γ′-Ni4N | DFT (r2SCAN) | position of the reflectivity dip: 480 nm | dip reflectance: 35 %